* (110)-oriented alpha′-CoFe surface, film 5.9 angstroms in thickness: GGA-PBEsol surface energy per unit area 2.66 J/m^2
* (110)-oriented face-centered cubic Ir surface, film 12.2 angstroms in thickness: optB88-vdW (remark: doubtful: it includes the strain energy of another functional's geometry) surface energy per unit area 3.18 J/m^2
* (100)-oriented Nb1 O4 W1 surface (space group Cmmm, orthorhombic), film 10.5 angstroms in thickness: DFT-LDA (remark: doubtful: it includes the strain energy of another functional's geometry) surface energy per unit area 1.95 J/m^2
* (11-20)-oriented rhombohedral NaNbO3 surface (space group R3c, rhombohedral), film 5.5 angstroms in thickness: PET-MAD-S 1.6 (machine-learned potential) surface energy per unit area 0.85 J/m^2
* Cu2O (space group Pn-3m), (111) surface, 7.5 Å film: PET-OMat-S+D3(BJ) (machine-learned potential) surface energy per unit area 1.21 J/m^2
* (100)-oriented Al6 Cu1 surface (space group C2/m, monoclinic), film 8.9 angstroms in thickness: GGA-PBE surface energy per unit area 1.00 J/m^2
* (11-20)-oriented ordered In0.5Al0.5N surface (space group P3m1, trigonal), film 5.0 angstroms in thickness: PET-MAD-S 1.6 (machine-learned potential) surface energy per unit area 1.70 J/m^2
* (11-20)-oriented α-LiGaO2 surface, film 5.8 angstroms in thickness: SevenNet-l3i5 (machine-learned potential) surface energy per unit area 1.32 J/m^2